Computed values

near-interfacial oxygen vacancy in the SiO2/GaN(1-100) system, 5.4 Å from interface 2 in a-SiO2, coordinated by 2 Si by TASK (remark: one site in one model; one charge is only metastable; the same calculation in HSE06 missed its lab check) => transition level above valence band of GaN (+1/0) -0.09 eV
amorphous In-Ga-Zn oxide (In:Ga:Zn = 2:1:1), O atom (neighbours Ga at 1.94 Å (which has 5 O), Zn at 2.04 Å (4 O), Zn at 2.13 Å (4 O), In at 2.16 Å (4 O); 2.65 Å from the defect) at an O vacancy (charge 0; the missing O was bonded to 3 In and 1 Zn; nearest metals In at 1.8 Å, In at 2.0 Å, Zn at 2.1 Å, In at 2.6 Å and Ga at 3.3 Å) by LAK on r²SCAN geometries (remark: such values missed their lab check; a learned potential made the glass) => quadrupole coupling C_Q of ¹⁷O 2.24 MHz, field-gradient asymmetry η 0.48
Cu2O(100) with a bridging OH density of 5.6 nm⁻², as a model of the native oxide on Cu, reaction O-H* + Ru(EtCp)2 → O-Ru(EtCp)* + EtCpH (Ru(EtCp)2 = bis(ethylcyclopentadienyl)ruthenium), 1.43 nm² supercell by rev-vdW-DF2//r²SCAN+rVV10 (remark: r2SCAN+rVV10 missed its lab check on barriers) => activation barrier (from the adsorbed state) 2.22 eV, transition-state energy (relative to the separated reactants) 1.34 eV
amorphous HfO2 with 6.7 OH per nm², surface O atom (bonded to 3 Hf, and to Al of the adsorbate; 2.9 Å below the adsorbate-free surface's top heavy atom) beside intact adsorbed AlMe2(OiPr), coverage 0.84 per nm² by PBEsol ΔSCF on r²SCAN+rVV10 geometries (remark: its lab check passed, but had no case like this; one small patch, and a learned potential made the glass) => core-level O 1s binding energy (from the vacuum level of the adsorbate-free surface, calibrated to one measured line) 535.30 eV, core-level O 1s binding-energy shift (relative to the substrate's own line) 0.79 eV
gaseous WOCl, name: chlorooxotungsten by binary-encounter-Bethe (BEB) theory on Hartree-Fock orbitals with an ωB97M-V threshold (remark: not checked against measurements; Hartree-Fock's electronic state may differ from DFT's) => total electron-impact ionization cross section at 70 eV 8.73 Å², total electron-impact ionization cross section at 100 eV 8.58 Å², total electron-impact ionization cross section at 200 eV 6.94 Å², total electron-impact ionization cross section at 500 eV 4.15 Å², total electron-impact ionization cross section at 1000 eV 2.54 Å²
polar Pca2₁ phase of HfO2 with 6.25 cat.% Y and compensating vacancies on 1.56% of O sites, the Y filling adjacent cation planes perpendicular to b in turn, Hf30Y2O63 simulation cell under stress-free conditions, homogeneous 180° switching with the roles of the ferroelectric and spacer layers reversed by LDA (remark: the same calculation in r2SCAN+rVV10 missed its lab check; another path to the same state is lower; real films switch at far lower fields) => intrinsic coercive field from the path's steepest slope (forward) 22.6 MV/cm, intrinsic coercive field from the path's steepest slope (backward) 20.5 MV/cm
reactant complex of the gas-phase reaction Hf(CH3O)3Cp + Si(NH2)4 → Hf(NHSi(NH2)3)(CH3O)3 + CpH, singlet; second reactant: a molecular model of an amino group; surface modeled: silicon nitride by ωB97X-D3(BJ) => entropy at 298 K and 1 bar relative to the separated reactants -195.2 J/(mol K), total Hirshfeld charge on the first reactant's atoms -0.15 e
amorphous In-Ga-Zn-O (In:Ga:Zn = 1:1:2), O atom (bonded to 2 In and 2 Zn; 2.50 Å from the defect) at interstitial H (charge -1; as H on metal; nearest metals Zn at 1.7 Å, In at 1.9 Å, Zn at 2.3 Å, Zn at 2.9 Å and Ga at 3.1 Å) by HSE06 on r²SCAN geometries (remark: such values missed their lab check; a learned potential made the glass; usually not the lowest form at this charge; includes a lasting rearrangement of the glass) => quadrupole coupling C_Q of ¹⁷O -2.17 MHz
the reaction CH3CH2C(O)CHCHCHCH* → CH3CHC(O)CHCHCHCH* + H* on Rh(111) by harmonic transition-state theory on rev-vdW-DF2 (remark: this method missed its lab check on barriers) => log10 of the forward rate constant in s⁻¹ (200 °C) 10.6, log10 of the forward rate constant in s⁻¹ (300 °C) 11.0, log10 of the forward rate constant in s⁻¹ (400 °C) 11.2, log10 of the backward rate constant in s⁻¹ (300 °C, per site at unit coverages) 6.5
an antiparallel bilayer of SnS2 in AbC CbA stacking, at +4% biaxial strain, sites lettered from the bottom, anions in capitals by optB86b-vdW (remark: not checked against measurements; sensitive to the choice of valence shells) => energy relative to AbC AcB stacking 105.31 meV per unit cell, interlayer spacing between the facing atomic planes 3.728 Å
amorphous Si3N4 surface with 4.3 NH2 nm⁻² and 4.3 NH nm⁻², (cyclopentadienyl)tris(dimethylamido)hafnium adsorbed on a full inhibitor layer of benzotriazole (bound by benzotriazole + NH2* → C6H4N3* + NH3; 3.4 per nm²), less one molecule per cell,, 1.16 nm² supercell by optB88-vdW//r²SCAN+rVV10 (remark: not checked against measurements; one patch of a glass that a learned potential made; the slab has a lower form) => molecular adsorption energy (negative if bound) -1.24 eV
adsorbate-free (111) surface of CoSi2 with Si/Co/Si as its top three atomic layers, N atom (in N2; bonded to N) of reacted N2O (split into N2 (on Co) and O (on Si)), at a coverage of 0.91/nm² by RPBE ΔSCF on r²SCAN+rVV10 geometries (remark: not checked against measurements; other products may be lower) => core-level N 1s binding-energy shift (relative to N bonded to N in gaseous N2O, after adding the adsorbate-free surface's work function) -4.74 eV